First-principles data

LAK on r2SCAN geometries run on amorphous InGaZnO4 (cooled at 3 K/ps), O atom (bonded to 1 In, 1 Ga and 2 Zn; to 2 Ga and 2 Zn without the defect; 3.01 Å from the defect) at interstitial H (charge -1; as a hydroxyl; nearest metals Ga at 2.3 Å, Zn at 2.5 Å, Zn at 2.6 Å, In at 3.0 Å and Zn at 3.1 Å) (remark: such values missed their lab check; a learned potential made the glass; it may ionize in a larger cell; metals trap two of the electrons, and in HSE06 such forms are almost never as stable as charge +1) finished: ¹⁷O NMR quadrupolar coupling parameter C_Q = -2.17 MHz
RPBE at r2SCAN's lattice run on α-quartz SiO2 (P3221), Al on Si's site next to B on Si's site, charge -1, C1 symmetry finished: average distance between the defect B atom and 3 neighboring O atoms = 1.469 Å
harmonic transition-state theory on RPBE//rev-vdW-DF2 run on the reaction SiHCl3* → SiHCl2* + Cl* on Ru(0001) (remark: it probably has a faster way to split; the saddle is mainly another motion than the bond's breaking; further bonds break past the saddle; the reactant is unbound in this method, so this means little) finished: lg(k_fwd/s⁻¹) at 200 °C = 9.8, lg(k_fwd/s⁻¹) at 300 °C = 10.2, lg(k_fwd/s⁻¹) at 400 °C = 10.6
rev-vdW-DF2 run on reaction cyclo[CH(SiI3)CHCHCHCH]* → cyclo[CH(SiI2)CHCHCHCH]* + I* on Si-terminated C49-TiSi2(021) (axes a < c < b) finished: length of the breaking I-Si bond in the transition state = 2.94 Å, ν_imag of the transition state (magnitude, slab frozen) = 27 cm-1, net atomic Bader charges summed over the adsorbate in the transition state = -1.30 e, zero-point energy contribution to the forward activation barrier = -0.03 eV
rev-vdW-DF2//r2SCAN+rVV10 run on Si(100)-(2×1), with one H on each dimer atom, etch step F2(g) → F (on a further Si and a further Si) + F (on the site's own Si), with the surface's Si-Si parted (the first reaction of F2 near the Si-Si dimer bond of (*Ge)2(*SiH)SiH; Ge in place of two of the site's Si neighbours), 1.18 nm² cell (remark: not checked against measurements) finished: energy of reaction, separated reactants to product = -5.91 eV
r2SCAN+rVV10 run on Rh(111) whose terrace holds 1.0 Cl atoms per nm², etch step *RhCl2 + *Cl → RhCl3(g) (the Rh is an adatom, and takes Cl from the terrace), A = 0.99 nm² per surface cell (remark: not checked against measurements; r2SCAN+rVV10's magnetism here may be an artefact) finished: reaction energy with the products still adsorbed = 0.39 eV, reaction energy to the adsorbed product in its lowest form found = 0.32 eV
r2SCAN with HSE06 band edges run on monoclinic HfO2, B at the O position, substitutional on Wyckoff letter e (multiplicity 4), CN(Hf) = 3, CN(O) = 1, overall mean neighbour distance 2.19 Å (remark: the host's gap may be too narrow) finished: transition level ε(3+/1+) measured from the VBM = 3.54 eV, transition level ε(3+/1+) measured down from the CBM = 2.15 eV
r2SCAN meta-GGA run on polar orthorhombic (Pca21) ZrO2, (111) film at -2% biaxial strain, single domain, axis 1 the long one and 3 along the polarization as counted from fluorite (remark: not checked against measurements) finished: stiffness matrix element C44 = 90 GPa, stiffness matrix element C55 = 95 GPa, stiffness matrix element C66 = 132 GPa
B3LYP-D4/C-PCM with 12 explicit outer waters run on aqueous species Ru(C5H7O2)(H2O)4⁺, octahedral, singlet, ligand bound by 2 carbonyl O; ligand, in any protonation state: acetylacetonate finished: mean bond length from Ru to the ligand's carbonyl O = 2.040 Å, average Ru–OH₂ bond length = 2.162 Å, number of solute–outer water hydrogen bonds with the solute as donor = 7, number of HOH···solute hydrogen bonds from the outer waters = 5
LAK + defect scattering theory run on AlNi (Pm-3m), Ge at the Al position (remark: not checked against measurements) finished: dilute-limit defect resistivity per at.% = 0.671 μΩ cm per at.%
r2SCAN meta-GGA run on Cu self-adatom on fcc Cu(210), unreconstructed (remark: this method missed its lab check; this ideal face wouldn't be stable in equilibrium) finished: migration energy along [001] = 0.75 eV, diffusion barrier Em perpendicular to [001] = 0.88 eV
PBE0-D3(BJ) run on gas-phase reaction SnH3Br → SnH2 + HBr (remark: not checked against measurements; the saddle lies below the separated products) finished: ΔH‡ (298 K), one step = 177.8 kJ mol⁻¹, entropy change from reactants to transition state at 298 K and 1 bar, one step = 14 J/(mol K)